| Compound | System | Method | Result |
|---|---|---|---|
| H/Si₀.₅Ge₀.₅(100)-(2×1) (1 H per dimer atom) + HCl (1.6 nm⁻²) | recoil ejection of SiH2 from the surface, kick along the outward normal to the group SiH2 as a whole, which has 1 Si-Si and 1 Si-Ge bonds to the surface and whose Si lies 1.87 Å below the highest atom, 1.22 nm² cell at 0 K, one trajectory after a recoil of 5.673 eV | r2SCAN molecular dynamics | backward pull on the SiH₂ unit 8.95 fs into the trajectory 2.92 eV/Å; backward pull on the SiH₂ unit 19.46 fs into the trajectory 3.47 eV/Å; backward pull on the SiH₂ unit 33.43 fs into the trajectory 2.60 eV/Å; backward pull on the SiH₂ unit 52.35 fs into the trajectory 1.11 eV/Å; backward pull on the SiH₂ unit 85.35 fs into the trajectory 0.33 eV/Å; backward pull on the SiH₂ unit 131.55 fs into the trajectory 0.01 eV/Å |
| (111)-oriented Si slab with one Si-H bond per top atom, to which 1.7 HCl per nm² is then added | recoil ejection of SiH2 from the surface, 6.658 eV center-of-mass recoil of SiH₂ along the outward normal, with its Si atom 0.93 Å below the highest atom and 2 Si-Si bonds to the substrate, cell area 1.15 nm², T = 0 K, one trajectory | r2SCAN molecular dynamics | backward pull on the SiH₂ unit 8.31 fs into the trajectory 2.67 eV/Å; backward pull on the SiH₂ unit 17.41 fs into the trajectory 3.44 eV/Å; backward pull on the SiH₂ unit 27.21 fs into the trajectory 3.31 eV/Å; backward pull on the SiH₂ unit 41.74 fs into the trajectory 2.00 eV/Å; backward pull on the SiH₂ unit 64.78 fs into the trajectory 0.3 eV/Å |